Computed values

[optB88-vdW] Bi₆Se₂S₄Te₃ (Cm) (remark: doubtful: it includes the strain energy of another functional's geometry): ΔH_mix relative to Bi₂Se₂Te (R3m) and Bi₂S₂Te (R3m) = 4.530 meV/atom